First-principles data

## LiMnSnO4 (Pmc2_1), spins alternating (001) planes
PW91 results
remark: doubtful: it includes the strain energy of another functional's geometry
E − EFM (FM-initialized reference): 3.06 meV per Mn atom

## SnSiGe2 (P3m1), -0.8% biaxial strain in the (0001) plane
GGA-PBE results
calculated energy gap: 0.00 eV